| Compound | Symmetry | Case | Theory | Result |
|---|---|---|---|---|
| orthorhombic WSeTe | Pmmn | neutral Se-site vacancy (VSe), 24-atom cell | rev-vdW-DF2 | theoretical largest energy gap near the Fermi level 0.264 eV; theoretical energy separation between the highest filled and lowest empty states 0.264 eV |
| monoclinic SrPd6In6 | C2/m | - | AM05 | average DOS within approximately ±0.4 eV of the Fermi level 0.484 states/eV per atom |
| rhombohedral Pb2STe | R3m | (11-20) surface plane, 8.5 Å film | DFT (r2SCAN) | E_vac − E_CBM 3.32 eV |
| orthorhombic Ba2AuCu | Amm2 | - | DFT (PBEsol) | theoretical electronic band gap 0.00 eV |